First-principles data

With PBEsol, we obtain for vanadium incorporated on the Ti sublattice (next to 8 Al and 4 Ti) in Al<sub>2</sub>InTi<sub>3</sub> (P4/mmm, no. 123) (1 in 12) a ΔE<sub>sub</sub> of 0.55 eV.